- oxygen-vacancy–nitrogen complex near the interface of an amorphous HfO₂ film on amorphous In₃GaZn₂O₈, in the amorphous In₃GaZn₂O₈, 0.5 Å away from interface 2: DFT (r2SCAN) (remark: one site in one model; the glass itself may hold the carrier; includes a wider rearrangement of the stack; the same calculation in HSE06 missed its lab check) transition level above valence band of amorphous In3GaZn2O8 (+4/+1) 0.55 eV
- nitrogen substituting for oxygen near the interface of amorphous Al₂O₃ on amorphous In₃GaZn₂O₈, in the amorphous In₃GaZn₂O₈, 2.4 Å away from interface 1: TASK (remark: one site in one model; the glass itself may hold the carrier; the same calculation in HSE06 missed its lab check) transition level above valence band of amorphous In3GaZn2O8 (0/-1) 1.07 eV